Calculated properties

LaYSi2 (No. 38) / hybrid DFT (HSE06) / cell volume per atom: 24 Å³ per atom
CoPt3Ni3, slab cut parallel to the (010) plane, film thickness ~7 Å, plane indexed on the ordered lattice, Au replacing the outermost Pt atoms / DFT (r2SCAN) / calculated Eg: 0.0 eV